Calculated properties

HSE06 hybrid DFT predicts that Ca4Zr3O10 (I4/mmm) (at 2 GPa) has a dilatation ΔV/V of -1.266 %. r²SCAN+D3(BJ) predicts that CdZn6Se7 (R3m, #160) ((0001) plane strained biaxially by +1.5%, remaining dimensions unchanged) has a calculated bandgap energy of 1.44 eV. rev-vdW-DF2 predicts that SnZnS2 (P63mc) has a V/N of 25.1 A^3/atom. HSE06 hybrid DFT predicts that Nb10W (C2/m, #12) (remark: doubtful: the cells may differ in a second way, such as a distortion that only some of them made, so their differences needn't come from the stated change) has a near-Fermi-level density of states (DOS, window half-width ≈ 0.4 eV) of 1.096 states/eV per atom. r2SCAN meta-GGA predicts that C18H8N4O2 (C2/m) (at 2 GPa) (remark: doubtful) has an electron effective mass m* of 1.28 m_e. GGA-PBEsol gives Co21Ga2B6 (Fm-3m, #225) a near-Fermi-level density of states (DOS, window half-width ≈ 0.4 eV) of 1.173 states/eV per atom, a DOS spin polarization near EF of -42.41 % and a maximum local spin moment of 1.613 μB. DFT-LDA predicts that ReNiSn (P-43m, #215) has a near-Fermi-level density of states (DOS, window half-width ≈ 0.4 eV) of 1.084 states/eV per atom and a maximum local spin moment of 0.000 μB. r2SCAN meta-GGA predicts that ScInAl2O6 (Cm, #8) (cell parameters taken from InGaAl2O6) has an average nearest-neighbor distance of 1.906 angstrom and a mean distance d_avg of the 4 nearest atoms from the Sc site of 1.993 angstrom. HSE06+D3 predicts that xenon (Fm-3m, #225) has an elastic constant C44 of 1.34 GPa and a Voigt-Reuss-Hill Poisson ratio ν_VRH of 0.277. rSCAN predicts that SrPb3 (R-3m, #166) has a near-Fermi-level density of states (DOS, window half-width ≈ 0.4 eV) of 0.472 states/eV per atom. r2SCAN meta-GGA predicts that AgAu2CuIn2 (P3m1, #156) has a V/N of 18.0 A^3/atom. GGA-PBEsol gives LiRhSi2 (P21/m, #11) a mass per unit volume of 4.922 g/cc, an average nearest-neighbor distance of 2.488 angstrom, a unit cell dimension a of 2.985 angstrom, a b-axis length of 4.067 angstrom, a c-axis length of 9.328 angstrom and a lattice parameter β (conventional cell) of 98.43 degrees.